Cd5Se4Te (R3m)
functional: SevenNet-0 (machine-learned potential)
remark: without LO-TO splitting
highest optical phonon frequency at Γ: 176 cm^-1

Mg3BN3 (P4/mmm)
functional: SevenNet-l3i5 (machine-learned potential)
remark: without LO-TO splitting
highest optical phonon frequency at Γ: 1774 cm^-1

matlockite-type CaFCl, -2.4% equibiaxial strain in (001)
functional: DFT-PBEsol
remark: without LO-TO splitting
highest optical phonon frequency at Γ: 355 cm^-1

BaSnTi2O6 (Cm)
functional: DFT-PBEsol
remark: doubtful: it relaxed to a cell whose proportions differ from the given one's by over 8%; without LO-TO splitting
highest optical phonon frequency at Γ: 682 cm^-1